Calculations on the reaction [C4H9O3P]H* + Mo(NtBu)2(NMe2)2 → [C4H9O3P]Mo(NtBu)2(NMe2)* + HNMe2 (Mo(NtBu)2(NMe2)2 = bis(tert-butylimido)bis(dimethylamido)molybdenum) at a full inhibitor layer of butylphosphonic acid (bound by BuPO3H2 + OH* → PC4H10O3* + H2O; 3.4 per nm²), less one molecule per cell, on non-crystalline SiO$_{2}$ with 4.1 surface OH groups per square nanometer (supercell area 1.45 nm², p$_{gas}$ = 10 Pa) with transition-state theory on rev-vdW-DF2//r2SCAN+rVV10 (remark: not checked against measurements; a chelated product may be lower; one patch of a glass that a learned potential made; the slab has a lower form; with estimated vibrations) yield a Arrhenius activation energy of desorption of the gaseous product (250 °C) of 1.12 eV and a log10 of the rate constant of desorption of the gaseous product in s⁻¹ (250 °C) of 8.7.
Calculations on N in an interstitial position (N$_{i}$) in zinc-blende GaAs (charge +1, atom: As with 1 N at 1.90 Å and 3 Ga at 2.45 to 2.64 Å, 1.9 Å from the defect) with r2SCAN yield a Bader charge of As (ground state) of 0.02 e and a change in the Bader charge of As (from the perfect crystal) of 0.69 e.
Calculations on wurtzite AlN with 66.7% Ga on the cation sublattice (zero pressure, single Ga$_{32}$Al$_{16}$N$_{48}$ SQS realization, uniform (no nucleation or domain walls) switching through the layered hexagonal structure) with PBEsol (remark: the same calculation in r2SCAN+rVV10 missed its lab check; real films switch at far lower fields) yield an intrinsic coercive field from the path's steepest slope (forward) of 40.1 MV/cm and an intrinsic coercive field from the path's steepest slope (backward) of 40.1 MV/cm.
Calculations on an O atom (bonded to 1 In and 2 Zn; to 1 In and 3 Zn without the defect; 1.78 Å from the defect) at interstitial H (charge -1; as a hydroxyl; nearest metals In at 2.3 Å, Zn at 2.5 Å, In at 2.6 Å, Zn at 2.8 Å and In at 2.9 Å) in amorphous indium gallium zinc oxide with an atomic ratio of In:Ga:Zn = 4:2:3 with LAK on r2SCAN geometries (remark: such values missed their lab check; a learned potential made the glass; metals trap two of the electrons, and in HSE06 such forms are almost never as stable as charge +1; includes a lasting rearrangement of the glass) yield a quadrupole coupling C_Q of ¹⁷O of 3.27 MHz.
Calculations on an O atom (bonded to 3 Ga; 3.70 Å from the defect) at an O vacancy (charge +2; the missing O was bonded to 2 Ga and 1 Zn; nearest metals Ga at 1.9 Å, Ga at 2.0 Å, Zn at 2.2 Å, Zn at 3.1 Å and Ga at 3.2 Å) in amorphous ternary oxide containing gallium and zinc in a mole ratio of 1 to 1 with r2SCAN (remark: such values missed their lab check; a learned potential made the glass) yield a quadrupole coupling C_Q of ¹⁷O of 6.00 MHz and a field-gradient asymmetry η of 0.20.
With HISS, we obtain for a Si dangling bond backed by two Si and one Ge near the interface of the HfO$_{2}$/SiO$_{2}$ stack on Si$_{0.5}$Ge$_{0.5}$(001) strained to Si (0.6 Å into the Si0.5Ge0.5 from interface 4, the lower (001) face of Si0.5Ge0.5 against SiO2, total charge 0, reaction: Si• + H2 → Si-H + H) (remark: one path at one site in one model; the released atom ends up bonded, not free; more than one step, with one saddle converged; the same calculation in HSE06 missed its lab check) an energy of the transition state relative to the neutral dangling bond alone and H2 in the gas of 1.35 eV.
With harmonic transition-state theory on r2SCAN+rVV10//rev-vdW-DF2, we obtain for cleavage of hydrogen from surface-bound SiH$_{2}$OH, with SiHOH and H both staying adsorbed, on tetragonal MoSi$_{2}$(112) terminated by silicon (remark: the same calculation in rev-vdW-DF2 missed its lab check on barriers; the barrier may be too low, as DFT didn't follow the whole path) a log10 of the forward rate constant in s⁻¹ (200 °C) of 5.5, a log10 of the forward rate constant in s⁻¹ (300 °C) of 6.8, a log10 of the forward rate constant in s⁻¹ (400 °C) of 7.8 and a log10 of the backward rate constant in s⁻¹ (300 °C, per site at unit coverages) of 3.8.
Calculations on a free-standing (011) slab of polar orthorhombic (Pca21) HfO$_{2}$ with 8 cation layers (P along c, 2 F⁻ adsorbed on the P+ surface and 2 F substituting for O on the P− surface per 37 Å²) with r2SCAN+rVV10 (remark: not checked against measurements; it may have no barrier to the lower form; only metastable) yield a mean cation Bader charge in cation layer 1 (counted from the polarization's positive face) of 2.64 e, a mean cation Bader charge in cation layer 2 (counted from the polarization's positive face) of 2.66 e, a mean cation Bader charge in cation layer 3 (counted from the polarization's positive face) of 2.65 e, a mean cation Bader charge in cation layer 4 (counted from the polarization's positive face) of 2.66 e, a mean cation Bader charge in cation layer 5 (counted from the polarization's positive face) of 2.66 e and a mean cation Bader charge in cation layer 6 (counted from the polarization's positive face) of 2.66 e.
Calculations on the band of the rock of CH3 bonded to N (the highest in wavenumber of 3 such; 3 modes per cell) at the reacting site after the step N-H* + Hf(NMe2)4 → N-Hf(NMe2)3* + HNMe2 on AlN(10-10), with one NH2 on each top Al and one H on each top N (0.9 nm² cell) with r2SCAN+rVV10 (remark: noisy force constants; the product may have lower forms) yield a share of the named motion in the band of 70 %.
With rev-vdW-DF2, we obtain for AlHF adsorbed on the Al/Ni-terminated NiAl(110) surface a shortest bond from adsorbate Al to surface Ni of 2.32 Å, a shortest bond from adsorbate Al to surface Al of 2.81 Å, a shortest bond from adsorbate H to surface Ni of 1.55 Å, a Al-F bond length within the adsorbate of 1.66 Å and a Al-H bond length within the adsorbate of 1.88 Å.
Calculations on the gas-phase dissociative ionization e⁻ + SnMe3(dmae) → SnMe3⁺ + dmae + 2 e⁻ (dmae: 2-dimethylaminoethoxo) with PBE0-D3(BJ)//ωB97X-D3(BJ) (remark: not checked against measurements) yield a thermochemical threshold energy at 0 K of 9.63 eV.
With rev-vdW-DF2, we obtain for the band of the antisymmetric Si-H stretch of SiH2 bonded to Si (one mode per cell) at the reacting site after the step Si2H6(g) → Si2H5* + H* (at the two atoms of one dimer (bare Si and bare Si)) on clean Si0.75Ge0.25(001)-2×1 (slab model with a cell area of 2.4 nm²) (remark: the product may have lower forms) a harmonic wavenumber of 2143 cm-1.
With LAK + Landauer transport, we obtain for Ru at the (114)[1$\bar{1}$0] Σ9 STGB of bcc Mo (solute in place of Mo, solute density per area 4.75 nm⁻²) (remark: the same calculation in r2SCAN missed its lab check on pure metals' clean boundaries; may not be converged) a specific resistance added to the clean boundary's of -0.066 fΩ m², a specific resistance of 0.892 fΩ m², a mean electron reflection probability of 51.4 % and a Landauer conductance per area of 0.5759 ×10¹⁵ S/m².
With DD-r2SCAN, we obtain for P on Si's site next to a vacancy of O in HfSiO4 [I41/amd] (in its lowest form at each charge) (remark: not checked against measurements) a lowest principal value of the elastic dipole (positive if it expands the crystal) (charge +1, Fermi level at the valence band top) of -10.4 eV, a middle principal value of the elastic dipole (positive if it expands the crystal) (charge +1, Fermi level at the valence band top) of -5.9 eV and a highest principal value of the elastic dipole (positive if it expands the crystal) (charge +1, Fermi level at the valence band top) of -3.5 eV.
With transition-state theory on HSE06-D3(BJ)//r2SCAN+rVV10 with a ωB97M-V cluster correction, we obtain for the etch step (*Si)(*SiH)2SiF + HCl(g) → (*Si)(*SiH)SiClF + *SiH2 (HCl breaking the Si-Si chain bond) on slab of Si(110) whose top-layer atoms are each capped with one H (lateral cell size: 1.25 nm²) (remark: r2SCAN+rVV10 missed its lab check on barriers) a log10 of the rate of crossing the barrier in s⁻¹ (from the gas at 1 Torr, per free site, 25 °C) of -26.3, a log10 of the rate of crossing the barrier in s⁻¹ (from the gas at 1 Torr, per free site, 250 °C) of -13.7, a log10 of the rate of crossing the barrier in s⁻¹ (from the gas at 1 Torr, per free site, 600 °C) of -6.9, a log10 of the rate constant of crossing the barrier in s⁻¹ (from the adsorbed state, 25 °C) of -20.2 and a log10 of the rate constant of crossing the barrier in s⁻¹ (from the adsorbed state, 250 °C) of -6.5.
Calculations on SrTiO$_{3}$ (perovskite, 4 f.u. cell, 1 Zr in place of Ti) (pseudomorphic (110) layer, equibiaxial strain +2%, crystal symmetry P1) with r2SCAN+rVV10 (remark: not checked against measurements; for one orientation of the dopants) yield an effective coordination number of Zr of 6, a largest displacement of Zr from its ideal site of 0.05 Å, a mean bond length of Ti of 1.948 Å, a shortest bond of Ti of 1.844 Å, an effective coordination number of Ti of 5.4 and a largest displacement of Ti from its ideal site of 0.17 Å.
With scalar-relativistic r2SCAN, we obtain for the Ba + Pb system (two neutral atoms in free space) (lowest-lying electronic state obtained) a highest occupied orbital energy (2.6 Å apart) of -2.89 eV and a highest occupied orbital energy (2.8 Å apart) of -2.65 eV.
With ωB97M-V//ωB97X-D3(BJ), we obtain for the dissociation of B$_{2}$Br$_{4}$⁻ into BBr$_{2}$BBr⁻ and Br in the gas phase (parent molecule: diboron tetrabromide) (remark: not checked against measurements; a ground state's spin is unsure) a dissociation energy at 0 K of 4.17 eV.
With r2SCAN+rVV10, we obtain for the etch step *Ni + *OH + HBr(g) → *Ni-Br + H2O(g) (HBr turning OH into H2O; once the site has reacted with 1 HBr) on bare NiO(100) (1.38 nm² cell) (remark: no Hubbard U) a zero-point correction to the activation barrier (from the adsorbed state) of -0.06 eV, a zero-point correction to the transition-state energy (relative to the separated reactants) of -0.03 eV, a zero-point correction to the adsorption energy before reaction of 0.03 eV and a zero-point correction to the reaction energy (from the separated reactants to the separated products) of 0.07 eV.
Calculations on the [1$\bar{1}$0] step on the (110) surface of RuAl [Pm$\bar{3}$m, no. 221] (stepped (4 4 $\bar{1}$) surface, terraces 11.9 Å across, non-reconstructed one-layer step, edge termination of second-lowest PBEsol formation energy with chemical potentials halfway between their limits, most undercoordinated atom Ru (7 neighbors), depleted in Al by 0.5 atoms per repeat length relative to bulk and terraces) with LDA on rescaled PBEsol geometries (remark: rough, as it depends on the slab's thickness; such dipoles came out smaller than the few measured ones) yield a step dipole moment per period (positive if it lowers the work function) of -0.016 D.
With rev-vdW-DF2, we obtain for PF$_{3}$ on the (111) surface of iridium precovered with 5.0 phosphorus atoms per nm² (periodic surface cell of 1.61 square nanometres) (remark: this method missed its lab check on clean surfaces; the surface itself rearranges; the layer rearranges into a higher form than its reference, and a lower one may exist; the clean surface's cell may differ in width) a change in adsorption energy from the clean surface (positive if weaker) of 0.56 eV.
With optB88-vdW//rev-vdW-DF2, we obtain for the elementary step NH$_{2}$* + O* → NH* + OH* on Ni/Si-terminated NiSi(111) (remark: not checked against measurements) a reaction energy (each species adsorbed separately) of 0.33 eV.
With ωB97M-V with measured sublimation enthalpies and rev-vdW-DF2's formation energy of the solid, we obtain for the reaction Sc(Me-amd)Cp2(g) + 2 [AlI3]2(g) + 5 H2(g) → Al3Sc(s) + AlCp(g) + CpH(g) + CH3NCCH2(g) + HCN(g) + 12 HI(g) (Me-amd: N,N'-dimethylacetamidinate) (remark: this method missed its lab check) a reaction enthalpy at 298 K of 19.50 eV.
Calculations on V_As in zinc-blende InAs (defect charge +1, concentration 1e20 cm⁻³, carrier-phonon scattering not included) with HSE06 (partly with r2SCAN force constants) + T-matrix and Boltzmann transport (remark: the same calculation in r2SCAN missed its lab check on dopants that give free carriers; the defect's scattering is probably a little low; a lower structure may have been missed; this charge state may not be the stable one) yield a lattice thermal conductivity at 200 K of 12.0 W/(m K), a lattice thermal conductivity at 400 K of 7.37 W/(m K) and a lattice thermal conductivity at 600 K of 5.42 W/(m K).